Simulation summary

Formula & Space group & Case & Method & Remark & Result \\
\hline
Y6PdBr10 (yttrium palladium bromide) & P-1 & - & r2SCAN+SOC & The undoped crystal's own electrons and holes change the coefficient by 10 μV/K or more up to 10¹⁹ per cm³ at 600 K and up to 10²⁰ at 900 K, and the second set's often at heavier doping and lower temperature too. Those values, of which some even have their sign reversed, hang on the gap, and on giving electrons and holes the same relaxation time. r2SCAN usually makes a gap too narrow. HSE06 gives these bands a gap of 0.72 eV & undoped Seebeck coefficient along the second-best conducting direction at room temperature -169 μV/K \\
β-Ga2O3 & C2/m & Zr_Ga–Vac_O complex & HSE06 & Zr_Ga–v_O(+3) is lower with its parts further apart & pair binding energy for Fermi level at the host's own trapped hole's level (> 0 is attractive) -1.05 eV; pair binding energy for EF = Ev + Eg/2 (> 0 is attractive) -1.05 eV \\
CeCl2F & C2/c & - & r2SCAN+U shifted to the HSE06 gap & - & absorption threshold for vertical transitions at α = 1 μm⁻¹ 4.82 eV; computed absorption onset relative to the band gap 0.08 eV; absorption threshold for vertical transitions at α = 10 μm⁻¹ 6.97 eV; direct absorption coefficient at 589 nm 0.00 per μm; photovoltaic efficiency limit of a 0.5 μm film from direct optical transitions 0.0 % \\
Ga2S3 (gallium sulfide) & R-3m & holes & r2SCAN+SOC & The undoped crystal's own electrons and holes change the coefficient by 10 μV/K or more up to 10¹⁹ per cm³ at 600 K and up to 10²⁰ at 900 K, and the second set's often at heavier doping and lower temperature too. Those values, of which some even have their sign reversed, hang on the gap, and on giving electrons and holes the same relaxation time. r2SCAN usually makes a gap too narrow. HSE06 gives these bands a gap of 1.01 eV & thermoelectric power at 900 K and a carrier density of 1e+19 cm⁻³ 3 μV/K \\
K2MgPaS4 (potassium magnesium protactinium sulfide) & P2/m & - & r2SCAN+rVV10 & - & shortest Mg–S distance 2.70 Å; shortest Pa–S distance 2.71 Å; shortest K–S distance 3.13 Å \\
K2Li2USe4 (potassium lithium uranium selenide) & C2/m & - & r2SCAN+rVV10 & - & barycentre of the filled part of the K 3p band referenced to the valence band edge Ev -14.19 eV; barycentre of the filled part of the U 5f band referenced to the valence band edge Ev -0.77 eV \\
HgGaSeBr & P3m1 & - & r2SCAN+rVV10 & - & EFG tensor eigenvalue Vzz for Hg 0.88 ×10²¹ V/m²; EFG asymmetry parameter η at the Hg site 0.00; magnitude of e²qQ/h at the Hg site 8.19 MHz; highest zero-field quadrupole resonance frequency of the Hg nuclei 4.09 MHz \\
IrNb3(PO4)6 & R3 & - & r²SCAN & - & EFG tensor eigenvalue Vzz for Ir -0.22 ×10²¹ V/m²; EFG asymmetry parameter η at the Ir site 0.00; magnitude of e²qQ/h at the Ir site 4.40 MHz; highest zero-field quadrupole resonance frequency of the Ir nuclei 2.20 MHz \\